Simulation summary

Ba3GaSb3 (Cmce) / r²SCAN+rVV10 / mean Bader charge (Ba) 1.32 e / mean Bader charge (Ga) 0.15 e / mean Bader charge (Sb) -1.37 e
Fe3Ni4Rh (Pmma) / r2SCAN / mean Bader charge (Fe) 0.42 e / mean Bader charge (Ni) -0.19 e / mean Bader charge (Rh) -0.51 e
Al3Zr5 (I4/mcm) / r2SCAN / volume 20.7 Å³/atom
Al4Ba2GaGe3 (P-4m2) / r2SCAN / wavelength (dip in reflectance) 690 nm / reflectance (dip in reflectance) 53 %
Na3Pu3S8Te (R-3m) / HSE06 / calculated band gap 2.01 eV
CuFe3O12Sr4 (Im-3m) / r²SCAN+U / absorption of a small sphere in water (400 to 700 nm) 19 μm²/μm³ / absorption of a small sphere in water (700 to 1350 nm) 20 μm²/μm³
AgCIrY2 (P4/mmm) / r2SCAN / shear modulus 62.9 GPa / Young's modulus 161 GPa / Poisson ratio 0.28 / density 8.40 g/cm³ / hydrostatic bulk modulus 115 GPa / universal anisotropy index 1.8
Al2Se5 (C2/m) / r²SCAN+rVV10 / elastic constant (C46) -0.6 GPa
IrNaP2Ru (I-4m2) / r2SCAN / states at Fermi level with spin-orbit coupling 0.25 per eV per atom / cohesive energy with spin-orbit coupling 4.75 eV/atom
Rb2SrPbCl6 (P21/c) / r²SCAN+rVV10 / hole mass (at 11° from a) 2.3 m_e / hole mass (at 11° from the normal to the ab plane) 2.3 m_e / hole mass (along b) 2.5 m_e
CoLi3Na2O4 (Pnnm) / HSE06 / calculated least direct gap 3.30 eV
F6GaK3 (P2_1/c) / r2SCAN / electron density of states mass 0.56 m_e / effective density of conduction states at 300 K 1.1e+19 per cm³ / distance to the next conduction band 1.68 eV / hole mass 42 m_e / hole density of states mass 28 m_e / effective density of valence states at 300 K 3.8e+21 per cm³
Ba3Pd2In9 (Immm) / r2SCAN / plasma frequency 2.67 eV / rms Fermi velocity 4.20 ×10⁵ m/s / resistivity times mean free path 32.8 ×10⁻¹⁶ Ω m² / lowest plasma frequency 2.24 eV / highest plasma frequency 3.08 eV / resistivity times mean free path along best axis 25.9 ×10⁻¹⁶ Ω m²
Au5Pd6Pt (Cmmm) / r2SCAN / resistivity times mean free path along worst axis 12.7 ×10⁻¹⁶ Ω m²
In5Te (Cmmm) / r2SCAN / electrons per atom (filled shells, In 5s) 1.4 / band centre from the Fermi level (filled shells, In 5s) -4.47 eV / electrons per atom (filled shells, In 5p) 1.6 / band centre from the Fermi level (filled shells, In 5p) -3.63 eV / electrons per atom (filled shells, Te 5s) 1.8 / band centre from the Fermi level (filled shells, Te 5s) -11.23 eV
Bi2CoZr4 (I4/mcm) / r2SCAN (remark: metallic, and in good metals electrons carry most of the heat) / bulk over shear modulus 1.68 / longitudinal sound speed 4.21 km/s / transverse sound speed 2.42 km/s / mean sound speed 2.69 km/s / Debye temperature 281 K / minimum lattice thermal conductivity 0.62 W/(m K)